At the r²SCAN level, an In atom (neighbours O at 2.06, 2.10, 2.18, 2.22 and 2.26 Å; nearest metal Zn at 3.11 Å; 4.61 Å from the defect) at an O vacancy (charge +1; the missing O was bonded to 3 In and 1 Zn; nearest metals Zn at 1.8 Å, In at 2.0 Å, In at 2.3 Å, In at 2.5 Å and Ga at 3.6 Å) in InGaZnO4 in the amorphous state (remark: a learned potential made the glass; this form is never the stable one in HSE06) shows a net s spin on the atom (in its PAW sphere) of 0.005 electrons, a net p spin on the atom (in its PAW sphere) of 0.002 electrons and a net d spin on the atom (in its PAW sphere) of 0.000 electrons.